Calculated properties

At the r²SCAN+rVV10 level, an unsupported 8-cation-layer (011) slab cleaved from ferroelectric o-HfO₂ (Pca21) (spontaneous polarization along c, positive termination gains 1 F⁻ and negative termination has 1 O swapped for F, both per 37 Å²) (remark: not checked against measurements; rough, as the bare film leaves this phase) shows an energy change from the bare film (per pair of charges put on the faces, taking up HF and giving off H2O, negative if favorable) of -2.463 eV.